Formula  Symmetry  System  Theory  Remark  Result
ligand substitution [Zr(OH)₂(H₂O)₆]²⁺ + C₂H₄O₃ ⇄ [Zr(C₂H₃O₃)(OH)(H₂O)₅]²⁺ + 2 H₂O in aqueous medium  -  ligand, in any protonation state: glycolate  ωB97M-V/C-PCM//B3LYP-D4 with no outer waters  not checked against measurements, and ωB97M-V/SMD's mean absolute error on binding constants is 9.3 log units  log10 equilibrium constant (25 °C) 3.6
wurtzite gallium nitride  No. 186  Fe(Ga)–V(Ga) complex, spin magnetic moments of 5 and 6 μB in charge states -1 and -2, respectively  HSE06  may be a broken-symmetry spin state; the spin is unsure; such values missed their lab check  PL FWHM (0 K, electron capture, initial charge -1) 0.39 eV; 0 K emission peak width (FWHM) for capture of a VBM hole by the -2 charge state 0.37 eV
CH₂NH* dissociation to CH₂* + NH* on NiAl(100)-Al  -  -  harmonic transition-state theory on r²SCAN+rVV10//rev-vdW-DF2  the same calculation in rev-vdW-DF2 missed its lab check on barriers  log10 of the forward rate coefficient in s⁻¹ at 200 °C -1.6; log10 of the forward rate coefficient in s⁻¹ at 300 °C 1.1; log10 of the forward rate coefficient in s⁻¹ at 400 °C 3.1; log10(k_rev/s⁻¹) at 300 °C, per site at unit coverages -3.0; log₁₀ of the surface reaction probability per collision from the gas phase at 300 °C 0.0
Al(CH₃)₃ adsorbed on the Mo(321) surface precovered with 7.2 × 10^14 CH₃/cm²  -  surface cell area 1.11 nm²  RPBE//rev-vdW-DF2  the same calculation in rev-vdW-DF2 missed its lab check on clean surfaces; it may split as it lands; an adsorbed state may be short-lived; the search may have missed a lower arrangement of the layer; it binds differently on the clean surface  adsorption energy penalty vs. the clean surface (positive = weaker binding) 1.47 eV
A-type lanthanum oxide  -  Mn(La), charge -1, spin 5/2, about C3v symmetry, nucleus: O with 5 La at 2.43 to 2.81 Å, 3.4 Å from the atom with the most spin, mean of 3 alike  HSE06  -  smallest-magnitude principal value of the ¹⁷O hyperfine tensor -0.34 MHz; ¹⁷O principal hyperfine coupling constant (middle by magnitude) -0.38 MHz; largest-magnitude principal value of the ¹⁷O hyperfine tensor -1.81 MHz; core-polarization contribution to the ¹⁷O isotropic hyperfine coupling constant 0.22 MHz
short-circuited Ru(0001)/Pca2_1-Hf₀.₅Zr₀.₅O₂(111)/Ru(0001) heterostructure  -  6 cation layers thick, ordered cation sublattice, hcp Ru matched to the film's in-plane cell, single-domain model with abrupt interfaces, polarization taken relative to cubic fluorite, Al-substituted first electrode plane at the top interface, polarization pointing toward that interface  PBEsol on r²SCAN+rVV10 geometries  not checked against measurements  Ez in the film (+z along the out-of-plane polarization) -2.2 MV/cm
amorphous In-Ga-Zn oxide (In:Ga:Zn = 2:1:3)  -  O atom (bonded to 2 In and 1 Ga; 2.74 Å from the defect) at an O vacancy (charge +2; the missing O was bonded to 2 In and 1 Zn; nearest metals Zn at 2.4 Å, Zn at 2.6 Å, In at 2.7 Å, In at 3.0 Å and In at 3.1 Å)  r²SCAN  not checked against measurements; a learned potential made the glass; without the cell's charged background, about 0.2 eV higher per unit of positive charge; with the core hole its sign may differ  O 1s XPS binding energy shift (initial-state approximation) referenced to the mean of all O sites in the defect-free film -0.14 eV; O 1s binding energy shift in the initial-state approximation, relative to the same atom without the defect 0.24 eV
bond-breaking step RhCl(CO)₂* → Rh(CO)₂* + Cl* on aluminum-precovered rhodium (111), 11.9 Al nm⁻²  -  surface cell area 1.01 nm²  optB88-vdW//rev-vdW-DF2  the same calculation in rev-vdW-DF2 missed its lab check on clean surfaces' barriers; a bond is so stretched that an adsorbate may be little more than its pieces; an adsorbed state may be short-lived; it may split as it lands; the search may have missed a lower arrangement of the layer  transition-state energy relative to the adsorbed reactant 0.07 eV
AlN(10-10), with one NH2 on each top Al and one H on each top N  -  band of the Hf-N stretch of NH bonded to Al and Hf (mixed with the Hf-N stretch of NH2 bonded to Hf; one mode per cell) at the reacting site before the step N-H* + N-Hf(NH2)3* → (N)2Hf(NH2)2* + NH3 (earlier: HfCl4 binds at N-H and loses Cl as HCl, then NH3 replaces the grafted group's Cl with NH2, releasing HCl (three times)), 0.9 nm² cell  r²SCAN+rVV10  -  average length of the stretching bonds 2.041 Å; bond-parallel Cartesian force constant k∥ between the two bonded atoms 15.8 eV/Å²
clean rutile GeO₂ (110) surface  -  ordered monolayer of the sulfonic acid C12H26O3S (R-SO3H → RSO3* + H*, R = dodecyl, H* on a surface anion), packing density 4.2 molecules/nm², 3 per supercell  rev-vdW-DF2  this kind of calculation missed its lab check; sensitive to the slab's thickness; not every molecule is bonded to the surface  adlayer thickness from the outermost atom of the uncoated surface to that of the adsorbates, disregarding hydrogen 14.3 Å
α-cristobalite SiO₂(101) surface with 4.9 single silanol groups/nm²  -  reaction O-BEt2* + NH3 → O-BEt(NH2)* + C2H6 (co-reactant's ligand exchange; following O-H* + BEt3 → O-BEt2* + C2H6; the grafted B is bonded to one O of the surface), 1.63 nm² supercell  transition-state theory on HSE06-D3(BJ)//r²SCAN+rVV10  r2SCAN+rVV10 missed its lab check on barriers  log10 of the rate constant (s⁻¹) for reaction from the adsorbed state at 300 °C -0.5; log10 of the rate constant (s⁻¹) for reaction from the adsorbed state at 400 °C 1.3
dimerized Si(100) (2×1) fully covered by NH₂/H pairs, one per dimer, with the NH₂ groups in line along one side of the row  -  Cl atom (in ClH2Si; bonded to Si; accepting an H bond from N) of the adsorbed product of the step N-H* + SiH2Cl2 → N-SiH2Cl* + HCl, surface concentration Γ = 0.85 nm⁻²  r²SCAN+rVV10  the product may have lower forms  chlorine–silicon bond length 2.08 Å; r(H···A) as hydrogen-bond acceptor from N–H 2.52 Å; z coordinate relative to the highest non-hydrogen atom of the slab without adsorbate 2.3 Å